Calculated properties

At the LAK level, a neutral Ge-site vacancy in rhombohedral LaAgAl4Ge2 [R-3m, No. 166] (32-atom simulation cell, with respect to the elemental phases) (remark: doubtful: it includes the strain energy of another functional's geometry) shows a formation enthalpy of 1.53 eV.
At the SevenNet-0 (machine-learned potential) level, a neutral Al-site vacancy in rhombohedral Sc4Ag2ZnAl [R-3m, No. 166] (32-atom simulation cell, with respect to the elemental phases) shows a formation enthalpy of 1.53 eV.
According to PET-OMat-S (machine-learned potential), a neutral native Te interstitial in orthorhombic MgCdZn4Te6 [Pmm2, No. 25] (24-atom simulation cell, with respect to the elemental phases) has a formation enthalpy of 1.90 eV.
At the PET-OMat-S (machine-learned potential) level, a neutral vanadium antisite on the Ge site (6-fold site) in trigonal V10Ge7 [P-31m, No. 162] (34-site supercell, μ_V at the V-rich limit) shows a formation enthalpy of 0.46 eV.
According to SevenNet-l3i5 (machine-learned potential), a neutral Ag antisite on the Al site in tetragonal LiAgAl2Se4 [I-42m, No. 121] (40-atom simulation cell, with respect to the elemental phases) has a formation enthalpy of 2.52 eV.
At the WC level, a neutral O-site vacancy (site 3 of 4) in monoclinic MgZn7O8 [C2, No. 5] (32-atom simulation cell, with respect to the elemental phases) (remark: doubtful: it includes the strain energy of another functional's geometry) shows a formation enthalpy of 4.44 eV.
According to GGA-PBEsol, a neutral Ge-site vacancy (3-fold site) in trigonal Pt3Pd3Ge2Si [P3, No. 143] (27-atom simulation cell, with respect to the elemental phases) has a formation enthalpy of 2.86 eV.
According to GGA-PBEsol, a neutral Mg-site vacancy (site 1 of 3) in tetragonal Mg6VCrO8 [P4/mmm, No. 123] (32-atom simulation cell, with respect to the elemental phases) has a formation enthalpy of 1.17 eV.
At the HSE level, a neutral Hf antisite on the Ni site (3-fold site) in monoclinic HfTi2Ni2Si3 [Pm, No. 6] (32-atom simulation cell, with respect to the elemental phases) (remark: doubtful: it includes the strain energy of another functional's geometry) shows a formation enthalpy of 1.08 eV.
According to r²SCAN+rVV10, a neutral Na antisite on the La site in monoclinic NaSr2LaS4 [P2/m, No. 10] (32-atom simulation cell, with respect to the elemental phases) has a formation enthalpy of 6.61 eV.
At the MACE-MPA-0 (machine-learned potential) level, a neutral Pt-on-Cu antisite (site 2 of 3) in Pt6AuCu5 [Immm] (36-atom cell, from the pure elements) shows a formation enthalpy of 0.19 eV.
According to BEEF-vdW, a neutral Au interstitial in Sr3Au4Al2 [C2/m] (27-atom cell, from the pure elements) (remark: doubtful: it includes the strain energy of another functional's geometry) has a formation enthalpy of 0.62 eV.
According to r²SCAN, neutral interstitial H in monoclinic Pb4Cd3S7 [Cm, No. 8] (42-atom simulation cell, with respect to the elemental phases) has a formation enthalpy of 1.70 eV.
According to GGA-PBEsol, a neutral Pt-on-Ge antisite in ScPtGe [Pnma] (24-atom cell, from the pure elements) has a formation enthalpy of 0.71 eV.
According to HSE, a neutral Zr vacancy (14-fold site) in Zr6PdBi2 [P31m] (27-atom cell, from the pure elements) (remark: doubtful: it includes the strain energy of another functional's geometry) has a formation enthalpy of 2.70 eV.
At the r²SCAN level, a neutral Sc antisite on the Pd site (next to 3 Mg, 6 Pd, 4 Sc and 1 Sn) in rhombohedral MgSc2Pd4Sn [R-3m, No. 166] (32-atom simulation cell, with respect to the elemental phases) shows a formation enthalpy of 1.77 eV.
At the vdW-DF level, a neutral Bi-site vacancy in tetragonal LiBaBi [P4/nmm, No. 129] (24-atom simulation cell, with respect to the elemental phases) (remark: doubtful: it includes the strain energy of another functional's geometry) shows a formation enthalpy of 4.12 eV.
According to MACE-MPA-0 (machine-learned potential), a neutral Pd-site vacancy (next to 8 Au and 4 Bi) in tetragonal Pd3Au4Bi [I4/mmm, No. 139] (32-atom simulation cell, with respect to the elemental phases) has a formation enthalpy of 0.35 eV.
According to rMS-RPBEl, a neutral Hf interstitial in Hf4ZrS9Se [P3m1] (60-atom cell, from the pure elements) (remark: doubtful: it includes the strain energy of another functional's geometry) has a formation enthalpy of -0.83 eV.
At the SevenNet-l3i5 (machine-learned potential) level, a neutral N-site vacancy in orthorhombic HfZr2N [Immm, No. 71] (36-atom simulation cell, with respect to the elemental phases) shows a formation enthalpy of 3.75 eV.
At the r²SCAN level, neutral interstitial N in tetragonal Ti5Ru4Cu [P4/m, No. 83] (30-atom simulation cell, with respect to the elemental phases) shows a formation enthalpy of -1.34 eV.
At the mBEEF level, neutral interstitial N in tetragonal CaCo2SiGe [I4mm, No. 107] (25-atom simulation cell, with respect to the elemental phases) (remark: doubtful: it includes the strain energy of another functional's geometry) shows a formation enthalpy of -0.28 eV.
According to optPBE-vdW, a neutral Ga antisite on the Zn site (14-fold site) in tetragonal Pd4Zn2GaSn [P4/mmm, No. 123] (32-atom simulation cell, with respect to the elemental phases) has a formation enthalpy of 0.15 eV.
At the vdW-DF-cx level, a neutral Co-site vacancy (6-fold site) in trigonal HfCoAl [P31m, No. 157] (27-atom simulation cell, with respect to the elemental phases) (remark: doubtful: it includes the strain energy of another functional's geometry) shows a formation enthalpy of 1.01 eV.